Computed values

Crystal & Symmetry & System & Theory & Remark & Result \\
\hline
fluorinated β-Ga$_{2}$O$_{3}$(010) with 11.6×10¹⁴ F/cm² & - & ligand transfer F* + AlCl3 → Cl* + AlFCl2, which hands Cl to a top Ga atom (originally bonded to 3 F and 2 O), surface unit cell of 1.37 nm² & r²SCAN+rVV10 & the surface is metastable, as it has a lower form & Bader charge of the reacting F atom at the transition state -0.83 e; Bader charge of the reacting Al atom at the transition state 2.52 e; Bader charge of the reacting Cl atom at the transition state -0.64 e \\
slab model of the tetragonal HfO$_{2}$ (101) surface (P42/nmc, free-standing, 5 cation layers) & - & 3 adsorbed HCl per face per 45 Å² surface unit cell, indices based on a 3.6 × 3.6 × 5.2 Å unit cell & LDA on r²SCAN+rVV10 geometries & not checked against measurements; it may have no barrier to the lower form; some molecules are loosely bound and turn easily; sensitive to the arrangement of H; only metastable & magnitude of the difference between its faces' vacuum levels 0.00 eV \\
Ta4 cluster on freestanding monolayer MoS$_{2}$ with one in 16 top S atoms missing & - & lowest-lying isomer found, unreacted with the support & HSE06+D3(BJ)//r²SCAN+rVV10 & the same calculation in r2SCAN+rVV10 missed its lab check; rests on an intact structure that is metastable against reacting with the surface; the flat form isn't level & binding energy per atom against free atoms (positive if bound) 6.10 eV \\
gas-phase ion-pair formation e⁻ + SiF3(acac) → SiF3⁻ + acac⁺ (rearranged) + e⁻ & - & acac: acetylacetonato & ωB97M-V//ωB97X-D3(BJ) & not checked against measurements & thermochemical threshold energy at 0 K 10.57 eV \\
amorphous InGaZnO_x (In/Ga/Zn molar ratio 1/2/1) & - & In atom (neighbours O at 2.10, 2.14, 2.16 and 2.17 Å; nearest metal Ga at 2.98 Å; 1.85 Å from the defect) at an O vacancy (charge +1; the missing O was bonded to 1 In and 2 Ga; nearest metals Ga at 1.7 Å, In at 1.8 Å, Ga at 2.8 Å, Zn at 3.3 Å and Ga at 3.4 Å) & HSE06 on r²SCAN geometries & not checked against measurements; a learned potential made the glass; this method's Ga and In couplings were 30 to 70% too small in two measured radicals; the isotropic part lacks core polarization; this form is never the stable one in HSE06 & isotropic ¹¹⁵In hyperfine coupling 2431 MHz; principal ¹¹⁵In hyperfine value (smallest in size) 2361 MHz; principal ¹¹⁵In hyperfine value (middle in size) 2364 MHz; principal ¹¹⁵In hyperfine value (largest in size) 2569 MHz \\
Cu_i in CDO (SiCOH), CH3/Si = 2/3 & - & for q = +1, averaged over cells with only the lowest-energy site of each counted & DFT (r2SCAN) & this method missed its lab check; the glass is a bond-switching model & distance from Cu to its nearest atom 1.92 Å \\
clean (110) facet of Ta & - & reaction BuSH → SBu* + H* (by S-H scission; BuSH = butanethiol), cell footprint 1.23 nm², gas pressure set to 10 Pa & transition-state theory on optB88-vdW//r²SCAN+rVV10 & r2SCAN+rVV10 missed its lab check on sticking probabilities; an upper limit; no saddle was found & log10 of the net rate per site in s⁻¹, ignoring competing reactions (150 °C) 4.4; log10 of the net rate per site in s⁻¹, ignoring competing reactions (250 °C) 4.4; log10 of the net rate per site in s⁻¹, ignoring competing reactions (350 °C) 4.3; log10 of the net rate per site in s⁻¹, ignoring competing reactions (450 °C) 4.3 \\
gallium nitride & - & boron-on-gallium substitution paired with a gallium monovacancy (BGa–VGa), overall spin moment 1 μB when the defect charge is -2, 0 μB when it is -3 & DD-r²SCAN & - & transition level above valence band (-2/-3) 2.58 eV; transition level below conduction band (-2/-3) 1.11 eV \\
amorphous SiN:H containing 20 at.% hydrogen (modeled as Si$_{44}$N$_{62}$H$_{26}$) & - & reaction Si-H + NH3 → Si-NH2 + H2 of one molecule with one Si-H bond, at one 1.46 Å bond picked as typical, with the attacked Si bonded to 1 H and 3 N, and the leaving H to 1 Si, at the transition state & r²SCAN+rVV10 & the glass is a bond-switching model & imaginary wavenumber with the rest of the glass held still 1421 cm-1; distance from the attacked Si to the leaving H 1.83 Å; distance from the attacked Si to the molecule's N 1.86 Å; distance from the molecule's N to the transferred H 1.31 Å; distance from the leaving H to the transferred H 1.01 Å \\
gaseous ScCp2(iPr) & - & - & PBE0-D3(BJ) & - & dipole moment 0.86 D; HOMO energy -5.55 eV; calculated HOMO-LUMO gap 4.43 eV; zero-point energy 683.9 kJ/mol; standard entropy at 298 K 495 J/(mol K); harmonic wavenumber of the strongest infrared band 804 cm-1 \\
anatase TiO2 with 4 interstitial H and 1 Ti vacancy in 8 formula units & - & lowest in energy of the arrangements tried, cell shape and volume relaxed, space group P1 & r²SCAN+rVV10 & not checked against measurements & shortest lattice constant 3.737 Å; middle lattice constant 3.818 Å; longest lattice constant 9.635 Å; volume per formula unit 34.36 Å³; largest displacement from an ideal site 0.84 Å \\
dinickel silicide & Pnma, orthorhombic & off-center H_Si & RPBE & not checked against measurements & formation energy relative to that of H's most stable site (extreme Ni-rich limit, where a native defect costs no energy) 0.00 eV; formation energy relative to that of H's most stable site (extreme Si-rich limit, where a native defect costs no energy) 1.66 eV; formation energy relative to that of H's most stable site (chemical potentials midway between their two extremes) 0.35 eV \\
ZnEt2 adsorbed on hydroxylated bixbyite In2O3(111), with 3.4 bridging OH per nm² & - & coverage 0.56 per nm², intact & r²SCAN+rVV10 & at best metastable, as a reacted form is lower in r2SCAN+rVV10; a bond of the surface opens & deformation energy of the surface 0.60 eV; deformation energy of the adsorbate 0.92 eV; interaction energy of the deformed adsorbate and surface -2.73 eV; nonlocal dispersion term of the adsorption energy -0.56 eV \\
H-terminated Si$_{0.5}$Ge$_{0.5}$(100)-(2×1) (one H per dimer atom) after addition of 3.3 HF per nm² & - & recoil ejection of GeH2 from the surface, 6.368 eV of recoil energy imparted along the outward normal to the entire GeH$_{2}$ moiety, attached via 2 Ge–Si bonds with its Ge lying 3.16 Å beneath the topmost atom, 1.22 nm² simulation cell, 0 K, single run & r²SCAN molecular dynamics & - & kinetic energy of the GeH2 along the normal (at 13.3 fs) 5.47 eV; kinetic energy of the GeH2 along the normal (at 28.3 fs) 3.75 eV; kinetic energy of the GeH2 along the normal (at 46.3 fs) 2.03 eV; kinetic energy of the GeH2 along the normal (at 74.8 fs) 0.50 eV; kinetic energy of the GeH2 along the normal (at 141.7 fs) 0.18 eV; kinetic energy of the GeH2 along the normal (at 222.34 fs) 0.14 eV \\
InGaZnO$_{4}$ (space group R3m) doped with 3.1×10²¹ cm⁻³ W on 25% of the Zn sites & - & Ga and Zn ordered into separate layers, periodic C$_{1h}$ impurity centers in the neutral charge state, lattice vectors from r2SCAN before doping, SOC off & HSE06 on r²SCAN geometries & this method missed its lab check; another form is close in energy, and other methods may prefer it & rise of the absorption edge (undoped host with as many electrons in rigid bands) 2.012 eV; optical effective mass (undoped host with as many electrons in rigid bands) 0.637 m_e; unscreened plasma energy (undoped host with as many electrons in rigid bands) 2.58 eV \\
polar orthorhombic (Pca21) HfO$_{2}$ with Sn on 18.8% of the cation sites & - & zero stress, one Hf$_{26}$Sn$_{6}$O$_{64}$ special quasirandom structure (SQS) & DFT (r2SCAN) & - & mean static permittivity (at fixed strain) 22.2; static permittivity along the long axis a (at fixed strain) 18.1; static permittivity along b (at fixed strain) 23.4; static permittivity along the polar axis c (at fixed strain) 25.2 \\